First-principles data

the Ta11ZrSi24 (110) surface [C2] was studied in r2SCAN meta-GGA, where its surface energy equals 2.08 J/m2.

Within r2SCAN+rVV10, Y2SrSi3O10 [P-1] is found to have a magnetic moment of 0.00 μB/atom.

Within r2SCAN+D4, YCl2 [R3m] (remark: the magnetic order is undecided) is found to have a largest atomic moment of 0.33 μB, a magnetisation of 0.15 T and a lead of parallel spins over the best other order of 0.0 meV per magnetic atom.

Ga3ZnON3 [P1] was studied in HSE06 hybrid DFT, where its least vertical distance from the electrons' band to the next, near its edge, in HSE06, up to 5 eV equals 1.89 eV.

the Rh5LaP2 (103) surface [Immm] was studied in r2SCAN meta-GGA, where its work function equals 4.21 eV.

Ga3Rh2Li3 [R3m] was studied in PET-OMat, on slabs that it relaxed and DFT didn't, where its mean surface energy of the equilibrium shape, from slabs that a learned potential alone relaxed equals 0.87 J/m², its share of the equilibrium shape on its main form of face, from slabs that a learned potential alone relaxed equals 42 %, its flatness of the equilibrium shape, from slabs that a learned potential alone relaxed equals 1.12, its elongation of the equilibrium shape, from slabs that a learned potential alone relaxed equals 1 and its sphericity of the equilibrium shape, from slabs that a learned potential alone relaxed equals 0.91.

Ba5Au2O8 [I4/mmm] was studied in r2SCAN meta-GGA, where its density equals 7.62 g/cm³, its energy above competing phases equals -21 meV/atom and its cohesive energy equals 4.75 eV/atom.

Within r2SCAN meta-GGA, V3TiO6 [R3] is found to have a formation energy of -2.83 eV/atom.

the Pt3TiSc2 (110) surface [Immm] was studied in DFT (PBEsol), where its surface energy equals 1.68 J/m2.

Within r2SCAN meta-GGA, the Ba3Te4O11 (11-1) surface [P-1] is found to have a surface energy of 0.35 J/m2.

Within r2SCAN meta-GGA, Ag2AlBO4 [I-4] is found to have a shear modulus of 46 GPa and a Young's modulus of 127 GPa.

Within r2SCAN+rVV10, MoCa3O6 [R-3] is found to have a formation energy of -3.00 eV/atom.

Y2MgNi2 [Cmmm] was studied in r2SCAN meta-GGA, where its bulk modulus equals 66 GPa.

Within HSE06 hybrid DFT, HgCu2GeTe2Se2 [C2] is found to have a computed least direct gap of 0.42 eV and a computed band gap with spin-orbit coupling of 0.30 eV.

Within r2SCAN meta-GGA, the Au3Cu7 (510) surface [C2/m] is found to have a surface energy of 1.26 J/m2.

Within r2SCAN+rVV10, Er8Eu7SrTe16 [R-3m] is found to have a density of 7.67 g/cm³, an energy above competing phases of 6 meV/atom and a states at Fermi level of 0.43 per eV per atom.

Ti2PbBaO6 [Amm2] was studied in r2SCAN meta-GGA, where its bulk modulus equals 89 GPa.

the CoP3 (100) surface [Im-3] (slab: large) was studied in r2SCAN meta-GGA, where its adsorption energy of H by r2SCAN equals -1.00 eV, its adsorption energy of S by r2SCAN equals -0.929 eV and its adsorption energy of H less that of S by r2SCAN equals -0.07 eV.

Within r2SCAN meta-GGA, the (110) surface of L12 TiPd3 [Pm-3m] is found to have a work function of 4.36 eV.

V3BaO8 [P21/m] was studied in r2SCAN+U+rVV10, where its bulk modulus equals 77 GPa.

WTlCl6 [Cm] was studied in r2SCAN meta-GGA, where its computed least direct gap equals 0.40 eV.

An Ir-on-Si substitution (Ir_Si) in CdBeSi2As4 [I-4] was studied in the study of a defect (r2SCAN, against HSE06's band edges), where its defect's formation energy in mid-gap, under the growth that favours it equals 2.35 eV.

zincblende MgTe was studied in r2SCAN+rVV10, where its elongation of the equilibrium shape equals 1, its flatness of the equilibrium shape equals 1, its share of the equilibrium shape on its main form of face equals 99 %, its mean surface energy of the equilibrium shape equals 0.472 J/m², its formation energy of a 5 nm particle equals -0.899 eV per atom and its sphericity of the equilibrium shape equals 0.91.

Within r2SCAN meta-GGA, the (111) surface of Ca2Zn5Si [Cmcm] is found to have a surface energy of 1.07 J/m2.